{"compound": "m-hafnia", "system": "magnesium on the hafnium site complexed with interstitial hydrogen (Mg_Hf–H_i), charge -1, C1 symmetry, local vibrational mode: the 2nd highest of 3, a bend or wag of H across its bond to O", "method": "RPBE at r2SCAN's lattice", "harmonic wavenumber [cm-1]": 1215}
{"compound": "InGaZnO4 in a low-density amorphous state at 5.24 g/cm³", "system": "O atom (of a hydroxyl; neighbours Zn at 2.01 Å (which has 4 O), In at 2.26 Å (6 O), In at 2.29 Å (3 O); H at 0.972 Å; 0.97 Å from the defect) at interstitial H (charge -1; as a hydroxyl; nearest metals Zn at 2.4 Å, Ga at 2.6 Å, In at 2.6 Å, In at 2.7 Å and Ga at 2.9 Å)", "method": "HSE06 ΔSCF on r2SCAN geometries", "remark": "a learned potential made the glass; metals trap two of the electrons, and in HSE06 such forms are almost never as stable as charge +1; without the cell's charged background, about 0.2 eV higher per unit of positive charge", "core-level O 1s binding-energy shift (relative to its element's mean in the defect-free film) [eV]": 1.52}